Simulation summary

ωB97M-V//ωB97X-D3(BJ) predicts that the gas-phase dissociative electron attachment e⁻ + Cu(nacnac)(C2H4) → Cu(C2H4)⁻ (as loosely held pieces) + nacnac (nacnac: N,N'-dimethyl-2,4-pentanediiminato) (remark: not checked against measurements) has a 0 K thermochemical threshold energy of 3.60 eV. ωB97M-V//ωB97X-D3(BJ) gives the gas-phase ion-pair formation e⁻ + Sn(tBu)(NMe2) → Sn(tBu)⁻ + NMe2⁺ (rearranged) + e⁻ (remark: not checked against measurements) a 0 K thermochemical threshold energy of 7.38 eV. PBE0-D3(BJ)//ωB97X-D3(BJ) predicts that the gas-phase dissociative ionization e⁻ + Hf(NH2)2(NMe2)2 → Hf(NH2)2(NMe2) + NMe2⁺ (rearranged) + 2 e⁻ (remark: not checked against measurements) has a 0 K thermochemical threshold energy of 9.76 eV. B2GP-PLYP-D3(BJ)//ωB97X-D3(BJ) gives the gas-phase dissociative electron attachment e⁻ + CoCp(CO)(py) → Co(CO)(py)⁻ + Cp (py: pyridine) (remark: not checked against measurements; a ground state's spin is unsure; spin-contaminated) a 0 K thermochemical threshold energy of 1.91 eV. CCSD(T)//ωB97X-D3(BJ) predicts that the gas-phase dissociative electron attachment e⁻ + SbMe2(OSiMe3) → SbMe2⁻ + OSiMe3 (remark: not checked against measurements) has a 0 K thermochemical threshold energy of 2.94 eV. CCSD(T)//ωB97X-D3(BJ) predicts that the gas-phase dissociative ionization e⁻ + RuCp2 → RuCp + Cp⁺ + 2 e⁻ (remark: not checked against measurements) has a 0 K thermochemical threshold energy of 14.67 eV. CCSD(T)//ωB97X-D3(BJ) predicts that the gas-phase ion-pair formation e⁻ + InMe2(NC4H8) → InMe2⁻ + NC4H8⁺ (rearranged) + e⁻ (ligand: pyrrolidino) (remark: not checked against measurements) has a 0 K thermochemical threshold energy of 6.68 eV. r2SCAN-D4//ωB97X-D3(BJ) gives the gas-phase ion-pair formation e⁻ + NbCl5(OMe2) → NbCl4(OMe2)⁺ + Cl⁻ + e⁻ (remark: not checked against measurements) a 0 K thermochemical threshold energy of 6.62 eV. CCSD(T)//ωB97X-D3(BJ) predicts that the gas-phase ion-pair formation e⁻ + Cu(allyl)2 → Cu(allyl)⁺ + allyl⁻ + e⁻ (remark: not checked against measurements) has a 0 K thermochemical threshold energy of 8.54 eV. PBE0-D3(BJ)//ωB97X-D3(BJ) predicts that the gas-phase dissociative ionization e⁻ + HfMe(NMe2) → HfMe + NMe2⁺ (rearranged) + 2 e⁻ (remark: not checked against measurements; the spin-orbit correction may lower a closed shell slightly too much) has a 0 K thermochemical threshold energy of 9.78 eV. CCSD(T)//ωB97X-D3(BJ) gives the gas-phase dissociative ionization e⁻ + B(OEt)3 → B(OEt)2⁺ + OEt + 2 e⁻ (remark: not checked against measurements; a structure keeps a stray imaginary mode) a 0 K thermochemical threshold energy of 11.58 eV. B2GP-PLYP-D3(BJ)//ωB97X-D3(BJ) predicts that the gas-phase dissociative ionization e⁻ + La(NH2)(OiPr)2 → La(NH2)(OiPr) + OiPr⁺ (rearranged) + 2 e⁻ (remark: not checked against measurements) has a 0 K thermochemical threshold energy of 10.37 eV.